Computed values

[RPBE] silver diffusion along the (11-21)[1-100] symmetric tilt grain boundary in hexagonal close-packed ruthenium (remark: the same calculation in r2SCAN missed its lab check): migration energy of the Ag–vacancy pair on Ru sites along [1-100] = 1.60 eV, migration energy of the Ag–vacancy pair on Ru sites along [11-2-6] = 1.63 eV